Calculated properties

LiRh intermetallic (P-6m2, hexagonal) was studied in CHGNet 0.3.0 (machine-learned potential), where its cell volume per atom equals 13.4 Å³ per atom.

kalininite (zinc thiochromite) (spin polarization neglected) was studied in PBE, where its energy relative to the FM-initialized state equals 1177 meV per Cr atom.

MnCoPt4Al2 intermetallic (R-3m, rhombohedral) was studied in PBEsol, where its mass per unit volume equals 14.10 g cm⁻³, its average nearest-neighbor distance equals 2.601 Å, its lattice parameter a equals 4.288 Å, its lattice parameter c equals 21.03 Å and its average distance from the Co site to its 14 nearest neighbors equals 2.788 Å.

Within PBEsol, wurtzite zinc(II) sulfide (P63mc, hexagonal) (ε_[0001] = -0.5%, uniaxial) is found to have a strain energy per atom of 0.296 meV per atom and an applied uniaxial stress (σ > 0 for tension) of -0.650 GPa.